First-principles data

parallel-plate capacitor of wurtzite-type Al₀.₆₇Sc₀.₃₃N(0001) with both Pt(111) plates grounded, 8 cation planes thick, ordered alloy with zigzag chains of the rarer cation, fcc Pt strained to fit the film, abrupt single-domain model, with 1/3 N removed and 1/3 O added for each outermost cation at its top interface, polarized toward the top interface, planes counted from the interface that the polarization points away from by r²SCAN+rVV10 (remark: not checked against measurements) => out-of-plane polar displacement of cations relative to anions in cation layer 1 0.43 Å, out-of-plane polar displacement of cations relative to anions in cation layer 2 0.50 Å, out-of-plane polar displacement of cations relative to anions in cation layer 3 0.49 Å, out-of-plane polar displacement of cations relative to anions in cation layer 4 0.49 Å, out-of-plane polar displacement of cations relative to anions in cation layer 5 0.49 Å, out-of-plane polar displacement of cations relative to anions in cation layer 6 0.49 Å